First-principles data

When gaseous W(NtBu)2(NH2)2 is calculated with PBE0-D3(BJ), the closest W-N separation between the central atom and its ligands is 1.751 Å, the longest center-to-ligand W-N distance is 1.959 Å, the intrinsic atomic orbital charge on the central W is 1.53 e and the QTAIM atomic charge q(W) at the central atom is 2.59 e.